{"formula": "amorphous phase of In-Ga-Zn-O with 2:3:1 cation stoichiometry", "case": "In atom (bonded to 6 O; 3.65 Å from the defect) at an O vacancy holding one H (charge -1; as H on metal; the missing O was bonded to 1 In and 2 Ga; nearest metals Ga at 1.7 Å, In at 1.8 Å, Ga at 2.1 Å, Ga at 3.0 Å and Ga at 3.5 Å)", "xc": "r²SCAN", "remark": "such values missed their lab check, which had only other elements; a learned potential made the glass; the structure isn't a minimum in HSE06; metals trap two of the electrons, and in HSE06 such forms are almost never as stable as charge +1; includes a lasting rearrangement of the glass", "quadrupole coupling C_Q of ¹¹⁵In [MHz]": 206, "field-gradient asymmetry η": 0.21}
{"formula": "pristine Pt(111)", "case": "ordered monolayer of the phosphonic acid C10H6F17O3P (R-PO(OH)2 → RPO3H* + ½ H2, R = 1H,1H,2H,2H-perfluorodecyl)", "xc": "rev-vdW-DF2", "remark": "this kind of calculation missed its lab check", "packing density with the lowest energy per molecule (out of 2.5, 3 and 3.75) [molecules/nm²]": 3.00}
{"formula": "c-In2O3", "case": "point defect Se_O, charge +1, spin 1/2, about C1 symmetry, nucleus: Se with 1 O at 2.36 Å and 4 In at 2.42 to 2.90 Å, part of the defect and with the most spin", "xc": "r2SCAN on HSE06 geometries", "remark": "this charge is never the stable one", "net spin on the atom (in its Voronoi cell) [electrons]": 0.398}
{"formula": "sixfold-coordinated site on ScF3(100)", "case": "ligand transfer F* + Al(CH3)3 → CH3* + AlF(CH3)2, which hands CH3 to a top Sc atom (originally bonded to 6 F), cell area 1.62 nm²", "xc": "transition-state theory on r2SCAN+rVV10", "remark": "this method missed its lab check on barriers; a higher saddle may lie on the way; a lower path may exist; the products lie above the transition state", "log10 of the rate constant of crossing the barrier in s⁻¹ (from the adsorbed state, 150 °C)": 5.9, "log10 of the rate constant of crossing the barrier in s⁻¹ (from the adsorbed state, 250 °C)": 7.0, "log10 of the rate constant of crossing the barrier in s⁻¹ (from the adsorbed state, 350 °C)": 7.8}
{"formula": "ordered ZnSe0.25S0.75", "sg": "P-43m, No. 215", "case": "point defect Ge_Zn, atomically ordered alloy", "xc": "DD-RSH-CAM", "remark": "a charge may not be stable", "transition level above valence band (0/-1) [eV]": 3.70, "transition level below conduction band (0/-1) [eV]": 0.01}
{"formula": "first intermediate in the aqueous cleavage of the Si-N bond of Si(NHSiH3)(NH2)2-NH2 (a cluster model of silicon nitride) by HF with H3PO4", "case": "3 further explicit waters, etchant at 1 mol/L, its parts already together, associative path; at this point: adduct", "xc": "ωB97M-V/SMD//B3LYP-D4", "Si-N Wiberg bond order (bond to the leaving group)": 0.44, "intrinsic atomic orbital charge on the central Si [e]": 1.74, "intrinsic atomic orbital charge on the leaving N [e]": -0.76, "Si-O Wiberg bond order (new bond)": 0.62}
{"formula": "amorphous In-Zn oxide (In:Zn = 1:5)", "case": "O atom (neighbours Zn at 1.93 Å (which has 4 O), Zn at 1.96 Å (4 O), Zn at 2.00 Å (4 O), In at 2.15 Å (5 O)), defect-free, quenched sample 3, 1 eV broadening, energy scale calibrated to ZnO's measured peak", "xc": "LAK with a full core hole on r2SCAN geometries", "remark": "such values missed their lab check; a learned potential made the glass", "onset of the O K-edge absorption (where the cross-section reaches 0.25 Mb) [eV]": 532.00, "centroid of the O K-edge absorption (over 528 to 548 eV) [eV]": 538.62, "peak energy of the O K-edge absorption (1st of 5 peaks) [eV]": 533.7, "peak energy of the O K-edge absorption (2nd of 5 peaks) [eV]": 535.6, "peak energy of the O K-edge absorption (3rd of 5 peaks) [eV]": 537.5, "peak energy of the O K-edge absorption (4th of 5 peaks) [eV]": 541.8}
{"formula": "amorphous phase of In-Ga-Zn-O with 5:1:3 cation stoichiometry", "case": "In atom (bonded to 5 O at 2.05 to 2.41 Å), quenched structure 6, no defects", "xc": "LAK on r2SCAN geometries", "remark": "such values missed their lab check, which had only other elements; a learned potential made the glass", "quadrupole coupling C_Q of ¹¹⁵In [MHz]": -245}
{"formula": "amorphous GaZnO_x (Ga/Zn = 5/1)", "case": "Ga atom (bonded to 4 O at 1.82 to 1.91 Å) (the higher in coupling of 2 such), quenched structure 3, no defects", "xc": "r2SCAN with semicore states", "remark": "such values missed their lab check; a learned potential made the glass", "quadrupole coupling C_Q of ⁷¹Ga [MHz]": 20.5}
{"formula": "ZrB2", "sg": "P6/mmm, No. 191", "case": "Os diffusion by exchange with a vacancy, Zr-site species + V_Zr pair, chemical-potential range cut off by elemental precipitation or spontaneous vacancies, stability against other compounds not imposed", "xc": "r²SCAN", "remark": "this method missed its lab check; may not be converged with the cell's size; diffusion in real samples may be far faster", "activation energy of diffusion with equilibrium vacancies (Zr-rich) [eV]": 9.53, "activation energy of diffusion with equilibrium vacancies (B-rich) [eV]": 6.33}
{"formula": "abstraction reaction Si(OCH3)4 + O → Si(OCH2)(OCH3)3 + OH in the gas phase", "xc": "transition-state theory with Eckart tunneling on PW6B95-D3(BJ)//ωB97X-D3(BJ)", "log10 of the rate constant in cm³ molecule⁻¹ s⁻¹ (100 °C, high-pressure limit)": -11.2, "log10 of the rate constant in cm³ molecule⁻¹ s⁻¹ (200 °C, high-pressure limit)": -11.3, "log10 of the rate constant in cm³ molecule⁻¹ s⁻¹ (300 °C, high-pressure limit)": -11.3, "log10 of the rate constant in cm³ molecule⁻¹ s⁻¹ (400 °C, high-pressure limit)": -11.3}
{"formula": "Mn substituting for Ni at the Σ5 (210)[001] symmetric tilt grain boundary in CsCl-type NiAl", "case": "5.45 solute atoms per nm²", "xc": "PBEsol + Landauer transport", "remark": "the same calculation in r2SCAN missed its lab check on pure metals' clean boundaries; the solute changed the boundary's structure; what a magnetic solute adds depends strongly on the functional; may not be converged", "specific resistance of one spin channel alone (spin up) [fΩ m²]": 1.38, "specific resistance of one spin channel alone (spin down) [fΩ m²]": 2.21}
{"formula": "HCOOH* → HCOO* + H* on Ru(0001) with 1.3 2,4-dimethylpentadienyl ligands per nm² preadsorbed", "case": "1.59 nm² cell, dmpd: 2,4-dimethylpentadienyl", "xc": "r2SCAN+rVV10//rev-vdW-DF2", "remark": "the same calculation in rev-vdW-DF2 missed its lab check on clean surfaces' barriers", "activation barrier from the adsorbed reactant [eV]": 0.13, "reverse activation barrier from the separately adsorbed products [eV]": 1.52}
{"formula": "gas-phase ion-pair formation e⁻ + Fe(iPr-amd)2 → Fe(iPr-amd)⁺ + iPr-amd⁻ + e⁻", "case": "iPr-amd: N,N'-diisopropylacetamidinato", "xc": "B2GP-PLYP-D3(BJ)//ωB97X-D3(BJ)", "remark": "not checked against measurements", "thermochemical threshold energy at 0 K [eV]": 8.17}
{"formula": "As2Se3 with an amorphous structure", "case": "reaction As-As + HCl → As-Cl + H-As of one molecule with one As-As bond, representative 2.52 Å As–As bond, attacked As with 2 Se + 1 As neighbours, leaving As with 2 Se + 1 As at 93° and 106° to the bond", "xc": "r2SCAN+rVV10", "remark": "this method missed its lab check on reaction energies; a learned potential made the glass", "reaction energy (from the free gas and the empty glass, negative if favourable) [eV]": 0.13}
{"formula": "the reaction MoOBr4* → MoBr4* + O* on Mo/Si-terminated tetragonal MoSi2(110)", "xc": "harmonic transition-state theory on r2SCAN+rVV10//rev-vdW-DF2", "remark": "the same calculation in rev-vdW-DF2 missed its lab check on barriers", "log10 of the forward rate constant in s⁻¹ (200 °C)": 6.9, "log10 of the forward rate constant in s⁻¹ (300 °C)": 7.9, "log10 of the forward rate constant in s⁻¹ (400 °C)": 8.7, "log10 of the backward rate constant in s⁻¹ (300 °C, per site at unit coverages)": -0.6, "log10 of the reaction probability per collision from the gas (300 °C)": 0.0}
{"formula": "zinc-blende GaP", "case": "point defect Zn_i, in the lowest-energy configuration along its migration path", "xc": "PBEsol", "remark": "not checked against measurements", "relaxation volume (charge +2, Fermi level at the valence band top) [Å³]": 17.0, "relaxation volume (charge +2, Fermi level at the conduction band bottom) [Å³]": 10.2}
{"formula": "o-HfO2", "sg": "Pca21, No. 29", "case": "point defect W_Hf, total magnetic moment 3 μB for q = -1 and 2 μB for q = -2", "xc": "HSE06", "remark": "one charge is never the lowest (negative U); such values missed their lab check", "relaxation energy (charge -1, from the geometry of charge -2) [eV]": 1.51, "Huang Rhys factor (charge -1, from the geometry of charge -2)": 60, "effective phonon energy (charge -1, along the -1/-2 configuration coordinate) [meV]": 21, "effective phonon energy (charge -2, along the -1/-2 configuration coordinate) [meV]": 22, "emission width at 0 K (hole capture at charge -2) [eV]": 0.50}
{"formula": "O vacancy with added H near the interface of SiO2 on the polar faces of 4H-SiC (model 3)", "case": "0.8 Å from interface 1 on the amorphous SiO2 side, Si-face (0001) 4H-SiC/SiO2 interface", "xc": "HSE06", "remark": "one site in one model; its depth differs with its charge; not checked against measurements", "binding energy (positive if bound) relative to a free H atom (charge 0 before and after) [eV]": 1.30, "binding energy (positive if bound) relative to a free H atom (Fermi level at the CBM of 4H-SiC) [eV]": 1.60}
{"formula": "bilayer of WSiGeN4 (N-Ge-N-W-N-Si-N from the bottom) on WSiGeN4 (N-Si-N-W-N-Ge-N from the bottom) in AbBcBbA BcCaCcB stacking", "case": "sites labeled bottom to top, uppercase for anions and lowercase for cations", "xc": "rev-vdW-DF2", "remark": "not checked against measurements", "valence band maximum relative to the vacuum above [eV]": -5.047, "conduction band minimum relative to the vacuum above [eV]": -3.544}
{"formula": "nitrogen dangling-bond site (2 Ga + 1 Al back bonds) with extra F near the interface that Al2O3 forms with the (0001) surface of Al0.25Ga0.75N", "case": "1.3 Å into the Al0.25Ga0.75N from its (000-1) nitrogen-face interface with Al2O3 (interface 2)", "xc": "r²SCAN", "remark": "one site in one model; shallow levels aren't counted; a lower structure may be missing; the passivant doesn't stay bonded at the defect; the defect moves or rebonds away from this site", "stable charge with the Fermi level at the VBM of Al0.25Ga0.75N [e]": 0.00, "stable charge with the Fermi level at the CBM of Al0.25Ga0.75N [e]": -2}
{"formula": "Ni2Al3", "sg": "P-3m1, No. 164", "case": "Fe diffusion by exchange with a vacancy, substitutional on the Al site, paired with V_Al", "xc": "RPBE on r2SCAN geometries", "remark": "the same calculation in r2SCAN missed its lab check", "activation energy of diffusion at a fixed vacancy concentration [eV]": 0.80}
{"formula": "periclase (MgO)", "case": "point defect Bi_Mg, defect charge +3, carrier-phonon scattering not included", "xc": "HSE06 (partly with r2SCAN force constants) + T-matrix and Boltzmann transport", "remark": "the same calculation in r2SCAN missed its lab check on dopants that give free carriers; the defect's scattering is probably a little low", "threshold defect concentration (lowering the lattice thermal conductivity at 300 K by 10%) [cm⁻³]": 1.2e+19, "threshold defect concentration (lowering the lattice thermal conductivity at 300 K by 50%) [cm⁻³]": 1.6e+20}
{"formula": "anatase-type TiO2 with Ti-site co-doping by 1 La and 1 Sb per 16 formula units", "case": "zero-stress geometry in Pm, lowest-energy atomic arrangement found, directions of the perfect anatase cell, taking a ≤ b", "xc": "LDA", "remark": "not checked against measurements; functionals give different space groups", "lattice constant a [Å]": 3.750, "lattice constant b [Å]": 3.770, "lattice constant c [Å]": 9.913, "volume per formula unit [Å³]": 35.03, "largest deviation of a cell angle from 90° [degrees]": 0.4}
{"formula": "Ta2C", "sg": "P-3m1, No. 164", "case": "Fe in solid solution, rich limits from the elemental reference phases or the onset of spontaneous vacancy formation, neglecting secondary compound phases", "xc": "r²SCAN", "remark": "this method missed its lab check", "equilibrium activation energy of diffusion by Ta vacancies, from its most stable site (Ta-rich) [eV]": 8.09, "equilibrium activation energy of diffusion by Ta vacancies, from its most stable site (C-rich) [eV]": 7.00}
{"formula": "amorphous InZnO_x (In/Zn = 1/1)", "case": "O atom (bonded to 3 In and 1 Zn; to 3 In without the defect; 2.74 Å from the defect) at interstitial H (charge -1; as H on metal; nearest metals In at 1.8 Å, In at 2.7 Å, Zn at 2.9 Å, In at 2.9 Å and Zn at 3.5 Å)", "xc": "LAK on r2SCAN geometries", "remark": "such values missed their lab check; a learned potential made the glass; the structure isn't a minimum in HSE06; usually not the lowest form at this charge", "quadrupole coupling C_Q of ¹⁷O [MHz]": 4.28}
{"formula": "[Cd(H3SiO4)(OH)(H2O)4]⁰(aq)", "case": "octahedral, singlet, ligand bound by 1 O, protonated at O ×3; ligand, in any protonation state: silicate", "xc": "B3LYP-D4/C-PCM with 12 explicit outer waters", "mean bond length from Cd to the ligand's O [Å]": 2.268, "mean bond length from Cd to hydroxide [Å]": 2.272, "mean bond length from Cd to water [Å]": 2.403, "number of hydrogen bonds donated to the outer waters": 10, "number of hydrogen bonds accepted from the outer waters": 8}
{"formula": "diamond-cubic Ge", "sg": "Fd-3m, No. 227", "case": "(Ga_Ge + V_Ge) complex, lowest-energy configuration for each charge state", "xc": "DD-r2SCAN", "remark": "the spin is unsure", "lowest principal value of the elastic dipole (positive if it expands the crystal) (charge -1, Fermi level at the valence band top) [eV]": -7.9, "middle principal value of the elastic dipole (positive if it expands the crystal) (charge -1, Fermi level at the valence band top) [eV]": -4.3, "highest principal value of the elastic dipole (positive if it expands the crystal) (charge -1, Fermi level at the valence band top) [eV]": -4.3}
{"formula": "a-InGaZnO4 model prepared by cooling at 3 K/ps", "case": "Ga atom (bonded to 5 O at 1.86 to 2.00 Å), quenched structure 6, no defects", "xc": "LAK on r2SCAN geometries", "remark": "such values missed their lab check; a learned potential made the glass", "quadrupole coupling C_Q of ⁷¹Ga [MHz]": -6.7}
{"formula": "amorphous Ga-Zn oxide (Ga:Zn = 2:1)", "case": "Ga atom (bonded to 4 O at 1.83 to 1.91 Å), defect-free, quenched sample 8", "xc": "LAK on r2SCAN geometries", "remark": "such values missed their lab check; a learned potential made the glass", "quadrupole coupling C_Q of ⁷¹Ga [MHz]": 21.5}
{"formula": "CH2OH(ads) on CO-precovered Ir(111) with a CO areal density of 3.9 × 10^14 cm⁻²", "case": "A = 1.03 nm²", "xc": "r2SCAN+rVV10//rev-vdW-DF2", "remark": "the same calculation in rev-vdW-DF2 missed its lab check on clean surfaces", "formation energy (against CH4(g), H2O(g) and H2(g)) [eV]": 0.83, "change in adsorption energy from the clean surface (positive if weaker) [eV]": 0.15}
{"formula": "gaseous Si(OMe)3(Me-amd)", "case": "name: (N,N'-dimethylacetamidinato)trimethoxysilane", "xc": "binary-encounter-Bethe (BEB) theory on Hartree-Fock orbitals with an ωB97M-V threshold", "remark": "not checked against measurements", "total electron-impact ionization cross section at 10 eV [Å²]": 0.347, "total electron-impact ionization cross section at 12 eV [Å²]": 0.830, "total electron-impact ionization cross section at 15 eV [Å²]": 2.73, "total electron-impact ionization cross section at 20 eV [Å²]": 8.15, "total electron-impact ionization cross section at 30 eV [Å²]": 17.5, "total electron-impact ionization cross section at 50 eV [Å²]": 26.1}